First-principles data

When SrSc4Cu5 (P4/mmm) is calculated with r²SCAN, the energy of formation is -0.2 eV/atom.
We ran r²SCAN on LaNi2SnP (No. 129) and found that its energy of formation is -0.8 eV/atom.
We ran r²SCAN on Ba2Au3Ge (No. 25) and found that its energy of formation is -0.7 eV/atom.
We ran r2SCAN+rVV10 on Rb(NH3)2S (No. 15) and found that its energy of formation is -0.5 eV/atom.